Simulation summary

We ran r²SCAN+U with the gap of HSE06, with independent particles on copper cobalt oxide (CuCoO$_2$) [P4$_2$/mmc] and found that its film extinction coefficient at 248 nm is 0.84 and its film refractive index at 248 nm is 2.27.

When GaZn$_2$HgCu$_3$SiTe$_8$ [P222] is calculated with AMSET without the carriers' screening of phonons (r²SCAN's bands fitted to HSE06's, with spin-orbit coupling), the AMSET-calculated hole mobility μ$_h$ at 600 K is 52 cm2/V·s, the peak thermoelectric power factor (PF) for holes calculated with AMSET at 600 K is 15.2 μW/(cm K²), the S (AMSET, p = 10¹⁹ cm⁻³, T = 600 K) is 352 μV/K, the figure of merit zT at 600 K and optimal hole doping, using an assumed value of κ$_l$ is 0.65, the second-best-axis μ$_p$ at 600 K computed with AMSET is 52 cm2/V·s and the hole POP scattering rate at 600 K (undoped crystal) is 62.9 per ps.

When a (10$\bar{1}$1) slab of Li-Hg compound Li$_2$Hg [P6$_2$22] is calculated with r2SCAN, the surface formation energy is 0.57 J/m^2.

When YSbS3 [Pnma] is calculated with TASK, the calculated E$_{gap}$ is 2.25 eV.